We ran HSE06 on the point defect S_P (site 1 of 8) in ordered In0.375Al0.625P in R3m (sublattice concentration 1/24) (remark: doubtful: it includes the strain energy of another functional's geometry) and found that its energy of substitution is 0.55 eV. We ran HSE06 on Cr substituting for V in ZnV2O4 in I41/amd (1 in 8) (remark: doubtful: it includes the strain energy of another functional's geometry) and found that its energy of substitution is 0.99 eV. When the point defect Be_Mg (next to 1 S and 3 Se) in ordered Mg0.5Cd0.5S0.5Se0.5 in Cm (sublattice concentration 1/8) is calculated with r2SCAN, the energy of substitution is 1.32 eV. When the point defect Hf_Ca in CaPt4Si2 in P4_2/mnm (sublattice concentration 1/4) is calculated with PBEsol, the energy of substitution is 0.85 eV. When the point defect Bi_Te (site 2 of 3) in Mg3Cd2ZnTe6 in P-4m2 (sublattice concentration 1/24) is calculated with r2SCAN (remark: doubtful), the energy of substitution is 2.37 eV. When the point defect In_Ni in FePt2Ni in P4/mmm (sublattice concentration 1/8) is calculated with PBEsol, the energy of substitution is 0.07 eV. When the point defect Cl_S (site 3 of 3) in Y3NiAlS7 in P6_3 (sublattice concentration 1/14) is calculated with PBEsol, the energy of substitution is -0.62 eV. When the point defect Ge_P in Ga4Al2PAs5 in R3 (sublattice concentration 1/4) is calculated with r²SCAN+D3(BJ)-ATM+SOC (remark: doubtful: it includes the strain energy of another functional's geometry), the energy of substitution is 1.64 eV. When the point defect Cr_Ni in Ni2In3 in P-3m1 (sublattice concentration 1/12) is calculated with MACE-MPA-0 (machine-learned potential), the energy of substitution is 1.37 eV. We ran BEEF-vdW on the point defect Bi_Y in Y2Pd9Te in P4/mmm (sublattice concentration 1/4) (remark: doubtful: it includes the strain energy of another functional's geometry) and found that its energy of substitution is 2.59 eV. We ran r2SCAN on the point defect Mg_Ag in Cs3Ag3P2 in R-3m (sublattice concentration 1/12) (remark: doubtful) and found that its energy of substitution is 0.58 eV. When the point defect Hg_Ga in SrPtGa in P-6m2 (sublattice concentration 1/8) is calculated with HSE06 (remark: doubtful: it includes the strain energy of another functional's geometry), the energy of substitution is 0.42 eV.